Computed values

r2SCAN predicts that lithium scandium nickel germanide (LiScNiGe) (space group No. 216) has a formation energy of -0.6 eV/atom.

HSE06 gives HgCr2P4O14 (space group No. 2) a theoretical band gap of 3.3 eV.

r2SCAN predicts that intermetallic TiW3 (space group No. 71) has an electrons per atom (filled shells, Ti 3d) of 2.9, a band centre from the Fermi level (filled shells, Ti 3d) of -1.69 eV, an electrons per atom (filled shells, W 5d) of 5.0 and a band centre from the Fermi level (filled shells, W 5d) of -2.39 eV.

r2SCAN gives SrPt3Si (space group C2/m) a nearest neighbours (Pt–Si) of 2.31 Å and a nearest neighbours (Sr–Pt) of 3.06 Å.

r2SCAN+U gives BiV5O10 (space group P1) a volume of 11 Å³/atom.

HSE06 gives cesium nickel thorium selenide (CsNiThSe3) (space group No. 2) a theoretical least direct gap of 1.83 eV and a theoretical band gap with spin-orbit coupling of 1.83 eV.

Experiment gives Bi2MoO6 (γ, Pca21) a density of 8.26 g/cm³ (observed density). r2SCAN predicts that bismuth molybdenum oxide (Bi2MoO6) (space group No. 61) has a density of 8.47 g/cm³.

r2SCAN predicts that intermetallic Y12ZrIn3 (space group No. 123) has a shear modulus of 29.0 GPa, a Young's modulus of 72.4 GPa, a Poisson ratio of 0.25, a density of 5.31 g/cm³, a hydrostatic bulk modulus of 48.1 GPa and a universal anisotropy index of 0.23.

r2SCAN predicts that LiTaO3 (space group P-1) has a mean electron effective mass of 4.90 m_e.

r2SCAN predicts that cesium plutonium fluoride (Cs4PuF7) (space group No. 12) has a formation energy of -3.3 eV/atom.

r2SCAN predicts that palladium copper boride (Pd4Cu5B) (space group No. 12) has an elastic constant (C44) of 70.2 GPa, an elastic constant (C55) of 14.7 GPa, an elastic constant (C66) of 60.8 GPa, an elastic constant (C15) of -19.6 GPa, an elastic constant (C25) of -4.5 GPa and an elastic constant (C35) of 14.5 GPa.

r2SCAN predicts that Na2CaC2O6 (space group No. 148) has a mean electron effective mass of 1.30 m_e.